Simulation summary

At the r2SCAN level, Sc3Pt2Si4 in C2/m, No. 12 shows a mean imaginary dielectric constant ε₂ due to interband transitions at wavelengths of 800 to 2500 nm of 36.

According to r2SCAN, La2Rh4PtAs3 in P-4m2, No. 115 has a mean imaginary dielectric constant ε₂ due to interband transitions at wavelengths of 800 to 2500 nm of 37.

According to r2SCAN, MgAg4Au4 in I4/mmm, No. 139 has a mean imaginary dielectric constant ε₂ due to interband transitions at wavelengths of 800 to 2500 nm of 29.

At the r2SCAN level, Nb3ZnN in Cmcm shows a mean imaginary dielectric constant ε₂ due to interband transitions at wavelengths of 800 to 2500 nm of 38.